DFT results

At the r²SCAN level, PdCo2Ti8Sb4 in #121 shows a density of states at the Fermi energy including spin-orbit interaction of 0.53 per eV per atom.

According to r²SCAN, CaYPt2 in Pmn21 has a density of states at the Fermi energy including spin-orbit interaction of 0.36 per eV per atom and an atomisation energy per atom including spin-orbit effects of 5.24 eV atom⁻¹.

According to r2SCAN+rVV10, Y5Si2Te2 in Cmce has a density of states at the Fermi energy including spin-orbit interaction of 0.61 per eV per atom.

According to r²SCAN, Ga4Ir3NiCa2 in #115 has a density of states at the Fermi energy including spin-orbit interaction of 0.36 per eV per atom.

At the r²SCAN level, Pt2LaSrP2 in #194 shows a density of states at the Fermi energy including spin-orbit interaction of 0.22 per eV per atom.

According to r²SCAN, AuCu4Th in #216 has a density of states at the Fermi energy including spin-orbit interaction of 0.51 per eV per atom.

At the r²SCAN level, Ta2VPt in P42/mmc shows a density of states at the Fermi energy including spin-orbit interaction of 0.72 per eV per atom and an atomisation energy per atom including spin-orbit effects of 6.67 eV atom⁻¹.

According to r²SCAN, In3Ir2RhY3 in #189 has a density of states at the Fermi energy including spin-orbit interaction of 0.60 per eV per atom.

At the r²SCAN level, In5Au3Mg in #15 shows a density of states at the Fermi energy including spin-orbit interaction of 0.33 per eV per atom.

At the r²SCAN level, IrRh2La in #166 shows a density of states at the Fermi energy including spin-orbit interaction of 0.88 per eV per atom and an atomisation energy per atom including spin-orbit effects of 5.72 eV atom⁻¹.

At the r²SCAN level, Ba8Pd2PtAu in P2/m shows a density of states at the Fermi energy including spin-orbit interaction of 0.46 per eV per atom.

At the r²SCAN level, Ir2Rh4La9 in #165 shows a density of states at the Fermi energy including spin-orbit interaction of 0.50 per eV per atom and an atomisation energy per atom including spin-orbit effects of 5.25 eV atom⁻¹.

According to r²SCAN, GaIr5Mg2B2 in #127 has a density of states at the Fermi energy including spin-orbit interaction of 0.22 per eV per atom.

At the r²SCAN level, BiCoSc3 in #11 shows a density of states at the Fermi energy including spin-orbit interaction of 0.65 per eV per atom.

At the r²SCAN level, Sn3RhLa2 in #8 shows a density of states at the Fermi energy including spin-orbit interaction of 0.74 per eV per atom.

At the r²SCAN level, Zn3AuTi4 in #51 shows a density of states at the Fermi energy including spin-orbit interaction of 0.50 per eV per atom.

According to r2SCAN+rVV10, Pb2BiI in R-3m has a density of states at the Fermi energy including spin-orbit interaction of 0.12 per eV per atom.

According to r2SCAN+rVV10, UBa2Se2S2 in #139 has a density of states at the Fermi energy including spin-orbit interaction of 0.56 per eV per atom.

At the r²SCAN level, AuPd6Sr2Ge in #12 shows a density of states at the Fermi energy including spin-orbit interaction of 0.36 per eV per atom.

At the r2SCAN+rVV10 level, Nb2TiTe6 in #12 shows a density of states at the Fermi energy including spin-orbit interaction of 0.50 per eV per atom.

According to r²SCAN, Ag2CuPt3 in #164 has a density of states at the Fermi energy including spin-orbit interaction of 0.40 per eV per atom.

According to r2SCAN+rVV10, BiLa4PS2 in #10 has a density of states at the Fermi energy including spin-orbit interaction of 0.42 per eV per atom.

At the r2SCAN+rVV10 level, K7Pt4(CN)16·6H2O in #2 shows a density of states at the Fermi energy including spin-orbit interaction of 0.017 per eV per atom and an atomisation energy per atom including spin-orbit effects of 4.94 eV atom⁻¹.

According to r²SCAN, GaIn4Au3Ba2 in #115 has a density of states at the Fermi energy including spin-orbit interaction of 0.50 per eV per atom.

According to r²SCAN, Mg14NbBi in P-6m2 has a density of states at the Fermi energy including spin-orbit interaction of 0.50 per eV per atom.

At the r²SCAN level, Hg4Rb3F12 in #204 shows a density of states at the Fermi energy including spin-orbit interaction of 0.28 per eV per atom.

According to r²SCAN, Pt8Sr2Ge in #38 has a density of states at the Fermi energy including spin-orbit interaction of 0.50 per eV per atom.

According to r²SCAN, Pt8La3Ca in #160 has a density of states at the Fermi energy including spin-orbit interaction of 0.55 per eV per atom and an atomisation energy per atom including spin-orbit effects of 5.68 eV atom⁻¹.

At the r²SCAN level, Pt9Mn2Sb in #123 shows a density of states at the Fermi energy including spin-orbit interaction of 0.67 per eV per atom.

According to r²SCAN, Pt6Pd5V in #71 has a density of states at the Fermi energy including spin-orbit interaction of 1.25 per eV per atom.

According to r2SCAN+U, PtNiO4 in #65 has a density of states at the Fermi energy including spin-orbit interaction of 0.07 per eV per atom.

At the r²SCAN level, Sn2Al3NiY3 in #189 shows a density of states at the Fermi energy including spin-orbit interaction of 0.53 per eV per atom.